Ru substituting for Al at the Σ3 (111)[1-10] symmetric tilt grain boundary in CsCl-type IrAl, one solute atom per 0.62 nm²
functional: GGA-PBEsol
remark: not checked against measurements
lowest segregation energy, referenced to a substitutional site in bulk IrAl (negative values favour segregation): -1.35 eV